{"compound": "MgCd4Se5", "space_group": "R3m", "system": "(11-20) surface, ending in MgCd4Se5 over MgCd4Se5, from the bulk band edges", "method": "DFT-HSE06", "electron affinity [eV]": 4.5}
{"compound": "(101) Ni4Hf3Sb4 surface", "space_group": "I-42m, #121", "system": "terminated by half a layer of Sb over Ni", "method": "DFT-r2SCAN", "displacement of surface antimony atoms away from the middle of the slab [angstrom]": -0.12}
{"compound": "Al5C3N", "space_group": "P6_3/mmc, #194", "system": "C vacancy, site 4f at 1/3 2/3 0.14, in the growth that favours it most", "method": "r2SCAN with HSE06 band edges", "formation energy (E_F = E_g/2) [eV]": 0.99}
{"compound": "ordered CuGa0.5Al0.5O2", "space_group": "P-3m1, #164", "system": "Si replacing Ga", "method": "r2SCAN with HSE06 band edges", "(0/1+) CTL above the VBM [eV]": 2.80, "(0/1+) CTL below the CBM [eV]": 0.09}
{"compound": "(010) Ba2P7Cl surface", "space_group": "P2_1/m, #11", "system": "terminated by half a layer of P over P, Ba2P3Cl, P, 2 P and P", "method": "r2SCAN+rVV10", "γ_surf [J/m²]": 0.4}
{"compound": "corundum alumina", "system": "Si_i migration, charge state 0", "method": "DFT-r2SCAN", "E_m in the (0 0 1) plane [eV]": 2.20, "upper limit of the migration energy for three-dimensional diffusion [eV]": 2.50}
{"compound": "In2TeSe2", "space_group": "C2/m", "method": "r2SCAN+rVV10", "electron affinity of an isolated layer [eV]": 4.76, "layer thickness between outermost atomic planes [angstrom]": 8.04, "centre-to-centre layer separation in the crystal [angstrom]": 10.40, "d_min (interlayer, atom to atom) [angstrom]": 3.78}
{"compound": "ordered Hf0.5Zr0.5O2", "space_group": "Pc, #7", "system": "Y-Y pair (Y_Hf–Y_Hf), an ordered alloy", "method": "PBE0", "remark": "the host may rearrange around Y_Hf–Y_Hf(+1); the host may rearrange around Y_Hf(+1)", "association energy (Y_Hf^{×} + Y_Hf^{•} ⇌ (Y_Hf–Y_Hf)^{•}, positive means attraction) [eV]": 0.23}
{"compound": "4H-silicon carbide", "space_group": "P6_3mc, #186", "system": "B-As pair (B_C–As_Si)", "method": "DFT-HSE06", "association energy (p-type limit, E_F = E_v, positive means attraction) [eV]": 0.66, "association energy (E_F = E_v + E_g/2, positive means attraction) [eV]": 1.27, "association energy (n-type limit, E_F = E_c, positive means attraction) [eV]": 1.27, "association energy (neutral defects, positive means attraction) [eV]": 3.81}
{"compound": "B2 CoGa", "space_group": "Pm-3m", "system": "dilute Ba solute", "method": "DFT-r2SCAN", "remark": "it replaces Ga", "solution energy at the solubility limit [eV]": 6.77, "change in volume on solute incorporation [Å³ per solute atom]": 19.6}
{"compound": "(114) Ga3CuP2Se2 surface", "space_group": "P-4m2, #115", "system": "terminated by Ga3CuP2Se2 over Ga3CuP2Se2, from the bulk band edges", "method": "DFT-r2SCAN", "VBM depth below vacuum [eV]": 4.9}
{"compound": "(001) ZnMo2Ti6 surface", "space_group": "C2/m, #12", "system": "terminated by half a layer of Zn over Ti", "method": "DFT-r2SCAN", "γ_surf [J/m²]": 1.9}